DFT results

r²SCAN gives Ca3AgSn3 (No. 12) a room-temperature resistivity of 38.6 μΩ·cm.
PBEsol gives NaHf4N5 (No. 71) a room-temperature resistivity of 36.4 μΩ·cm.